formula  space group  system  method  remark  result
Sn$_2$CdPd$_3$Gd$_3$  Amm2  -  BEEF-vdW  doubtful: the average over energy may be far from the value at the Fermi level itself, and can even change the other way  density of states within about 0.4 eV of the Fermi energy 0.880 states/eV per atom; near-E$_F$ spin polarization -32.14 %
AlCu$_2$Ti  Fm-3m  -  HISS  -  density of states within about 0.4 eV of the Fermi energy 0.315 states/eV per atom
CsCl-type FeSi  -  -  OFR2  doubtful: the average over energy may be far from the value at the Fermi level itself, and can even change the other way  density of states within about 0.4 eV of the Fermi energy 0.491 states/eV per atom
CoSn2  I4/mcm  Ti substituting for Co, 1 in 8  AM05  -  density of states within about 0.4 eV of the Fermi energy 0.627 states/eV per atom
AlRu$_3$Nb$_2$  P4/mmm  neutral point defect Nb$_\text{Ru}$ (8-fold site), periodic cell with 24 atoms  DFT-PBEsol  -  density of states within about 0.4 eV of the Fermi energy 0.509 states/eV per atom
RhV$_3$Hf$_2$  R-3m  neutral point defect Vac$_\text{V}$, periodic cell with 24 atoms  r2SCAN+SOC  -  density of states within about 0.4 eV of the Fermi energy 0.975 states/eV per atom
Ir$_3$B$_2$  Fdd2  neutral point defect V$_\text{Ir}$ (site 2 of 2), periodic cell with 30 atoms  DFT-PBEsol  -  density of states within about 0.4 eV of the Fermi energy 0.570 states/eV per atom
Sc$_3$Te$_2$S$_2$  P-1  -  optB88-vdW  -  density of states within about 0.4 eV of the Fermi energy 0.348 states/eV per atom
SnIn$_4$Ag$_3$  P3m1  point defect Ga$_\text{In}$ (next to 3 Ag and 9 In), 1 in every 16 substituted  DFT (r2SCAN)  doubtful  density of states within about 0.4 eV of the Fermi energy 0.357 states/eV per atom
NiPt$_2$Co$_5$  R3m  point defect Cu$_\text{Co}$ (site 3 of 5), Cu doping level: 20%  DFT-PBEsol  -  density of states within about 0.4 eV of the Fermi energy 1.117 states/eV per atom; near-E$_F$ spin polarization -59.48 %; total spin magnetic moment of the cell 7.966 μ_B; maximum site-projected spin moment 1.810 μ_B
PdRh$_2$Sb  I4/mmm  -  DFT-PBEsol  -  density of states within about 0.4 eV of the Fermi energy 0.944 states/eV per atom
IrPdNi2Si2  P4mm  Ge substituting for Si (next to 1 Ir, 4 Ni and 4 Pd), 1 in 8  hybrid DFT (HSE06)  -  density of states within about 0.4 eV of the Fermi energy 0.269 states/eV per atom
Au4Al  I4/m  -  hybrid DFT (HSE06)  -  density of states within about 0.4 eV of the Fermi energy 0.234 states/eV per atom
SnZnCa  F-43m  point defect Cd$_\text{Sn}$, 1 in every 8 substituted  DFT-PBEsol  -  density of states within about 0.4 eV of the Fermi energy 0.243 states/eV per atom
Al$_7$Mg$_4$Ge  C2  two solute atoms far from each other  TPSS  -  density of states within about 0.4 eV of the Fermi energy 0.425 states/eV per atom
Cu$_4$Pd$_5$W  P4/mmm  -  DFT (r2SCAN)  -  density of states within about 0.4 eV of the Fermi energy 0.680 states/eV per atom
Ba2PtZn2  C2/m  Pd substituting for Pt, 1 in 6  N12  -  density of states within about 0.4 eV of the Fermi energy 0.650 states/eV per atom
Ni$_2$PtLa  C2/m  -  DFT (r2SCAN)  -  density of states within about 0.4 eV of the Fermi energy 0.805 states/eV per atom
Pt$_2$CoFe$_9$  P4/mmm  point defect Ag$_\text{Fe}$ (site 3 of 4), 1 in every 18 substituted  DFT-PBEsol  -  density of states within about 0.4 eV of the Fermi energy 0.809 states/eV per atom; near-E$_F$ spin polarization -37.37 %; total spin magnetic moment of the cell 50.29 μ_B; maximum site-projected spin moment 2.908 μ_B
Sn$_3$Si$_4$  C2/m  -  mTASK  -  density of states within about 0.4 eV of the Fermi energy 0.007 states/eV per atom
A15 V$_3$Sb  -  point defect As$_\text{Sb}$, 1 in every 8 substituted  r2SCAN+D3(BJ)+SOC  -  density of states within about 0.4 eV of the Fermi energy 0.679 states/eV per atom
Hf10VSnSb4  C2  Ta substituting for Hf (6-fold site), 1 in 20  optB86b-vdW  -  density of states within about 0.4 eV of the Fermi energy 0.809 states/eV per atom
Ta3VCo2  Fmm2  -  DFT (r2SCAN)  -  density of states within about 0.4 eV of the Fermi energy 0.947 states/eV per atom; formation energy referenced to the I4/mcm phases of Ta$_2$Co and V$_2$Co 31.85 meV per atom
Y4AlCl5  P-1  neutral Cl vacancy (site 3 of 3), 30-atom cell  DFT-PBEsol  -  density of states within about 0.4 eV of the Fermi energy 0.432 states/eV per atom